## Nd2Zr2O7 (Fd-3m)
r²SCANh results
highest zone-center phonon frequency with LO-TO splitting: 762 cm⁻¹

## Nb2CAs MAX phase (P6_3/mmc)
rev-vdW-DF2 results
remark: the same as without the splitting, since it is a metal in rev-vdW-DF2
highest zone-center phonon frequency with LO-TO splitting: 612 cm⁻¹

## zincblende indium monophosphide (F-43m)
B3LYP results
highest zone-center phonon frequency with LO-TO splitting: 331 cm⁻¹
LO(Γ) frequency: 331 cm⁻¹
observed: zone-centre LO phonon 349 cm⁻¹ (seen by magnetophonon resonance in GaInAs-InP superlattice)

## Ta4AlC3 (P6_3/mmc)
PBE results
remark: the same as without the splitting, since it is a metal in PBE
highest zone-center phonon frequency with LO-TO splitting: 671 cm⁻¹

## V2GeC MAX phase
optB86b-vdW results
remark: the same as without the splitting, since it is a metal in optB86b-vdW
highest zone-center phonon frequency with LO-TO splitting: 682 cm⁻¹

## B1 rubidium iodide
r2SCAN results
highest zone-center phonon frequency with LO-TO splitting: 101 cm⁻¹
LO(Γ) frequency: 101 cm⁻¹
observed: zone-centre LO phonon 106 cm⁻¹ (at 77 or 295 K)

## trigonal dilithium hexafluorozirconate
PBE+D3 results
highest zone-center phonon frequency with LO-TO splitting: 614 cm⁻¹

## ZnWO4 (P2/c)
PBE0 results
highest zone-center phonon frequency with LO-TO splitting: 929 cm⁻¹

## CaF2 (Fm-3m)
r2SCAN results
highest zone-center phonon frequency with LO-TO splitting: 471 cm⁻¹
LO(Γ) frequency: 471 cm⁻¹
observed: zone-centre LO phonon 460 cm⁻¹

## diamond cubic elemental silicon (Fd-3m)
vdW-DF-cx results
remark: the same as without the splitting, since it has no polar mode
highest zone-center phonon frequency with LO-TO splitting: 509 cm⁻¹
observed: zone-centre LO phonon 520 cm⁻¹ (diamond, degenerate with TO, Raman)

## EuPd2Si2 (I4/mmm)
PBEsol results
remark: the same as without the splitting, since it is a metal in PBEsol
highest zone-center phonon frequency with LO-TO splitting: 374 cm⁻¹

## β-MnS (F-43m)
HSE06 results
highest zone-center phonon frequency with LO-TO splitting: 345 cm⁻¹
LO(Γ) frequency: 345 cm⁻¹